{"formula": "beta-Si3N4", "sg": "P63/m", "case": "N vacancy, charge -3, on the N site with 3 Si at 1.73 to 1.74 Å", "xc": "r2SCAN meta-GGA", "remark": "such values missed their lab check", "mean N 1s BE shift vs. defect-free bulk in the initial-state approximation (2 atoms 2.8 Å from the defect centre, lower-valued of 2 groups at this distance) [eV]": -2.08, "nitrogen 1s initial-state chemical shift in binding energy, referenced to the perfect lattice and averaged over the 2 atoms in the higher-valued of 2 distinct sets lying 2.8 Å from the centre of the defect [eV]": -1.56, "mean initial-state N 1s binding energy shift of 3 atoms at 2.9 Å from the defect centre, relative to the pristine crystal [eV]": -2.06, "mean initial-state N 1s binding energy shift of 2 atoms at 3.0 Å from the defect centre, relative to the pristine crystal [eV]": -2.30}
{"formula": "GaN", "case": "F in an interstitial position, charge +1", "xc": "r2SCAN meta-GGA", "remark": "such values missed their lab check", "initial-state N 1s core-level binding energy shift relative to the pristine crystal for an atom 1.5 Å from the defect center [eV]": 2.65, "initial-state N 1s core-level binding energy shift relative to the pristine crystal for an atom 2.5 Å from the defect center [eV]": 0.29, "initial-state N 1s core-level binding energy shift relative to the pristine crystal for an atom 2.6 Å from the defect center [eV]": 0.29, "initial-state N 1s core-level binding energy shift relative to the pristine crystal for an atom 2.8 Å from the defect center [eV]": 0.44, "initial-state N 1s core-level binding energy shift relative to the pristine crystal for an atom 2.9 Å from the defect center [eV]": 0.45, "initial-state N 1s core-level binding energy shift relative to the pristine crystal for an atom 3.0 Å from the defect center [eV]": 0.49}